Computed values

Ti<sub>5</sub>Ge<sub>4</sub> in P4<sub>1</sub>2<sub>1</sub>2, No. 92 by DFT-r2SCAN => mean Bader basin volume (Ti) 11.2 Å³, mean Bader basin volume (Ge) 22.0 Å³
BaInTe<sub>2</sub> in P2<sub>1</sub>/c, No. 14 by r²SCAN+rVV10 => band centre from the Fermi level (filled shells, Te 5s) -11.08 eV, electrons per atom (filled shells, Te 5p) 4.8, band centre from the Fermi level (filled shells, Te 5p) -2.53 eV
YIn<sub>2</sub>GeTe<sub>4</sub> in P2/m, No. 10 by r²SCAN+rVV10 => bulk modulus 43 GPa
Bi<sub>2</sub>FeHfO<sub>6</sub> in P2<sub>1</sub>/c, No. 14 by r²SCAN+U => electron mass (at 6° from c) 0.62 m_e, electron mass (at 6° from the normal to the bc plane) 1.6 m_e, electron mass (along b) 2.4 m_e
La<sub>4</sub>SiSbN in Cmcm, No. 63 by r²SCAN+rVV10 => volume 28 Å³/atom
NpSn<sub>2</sub>S<sub>4</sub> in Cmmm, No. 65 by r²SCAN+rVV10 => resistivity times mean free path along worst axis 752 ×10⁻¹⁶ Ω m²
Th<sub>2</sub>PtP<sub>2</sub> in P6<sub>3</sub>/mmc, No. 194 by DFT-r2SCAN => nearest neighbours (Pt–P) 2.41 Å, nearest neighbours (Th–P) 2.92 Å
BaRhAl6 in P4/mmm by DFT-r2SCAN => volume 20 Å³/atom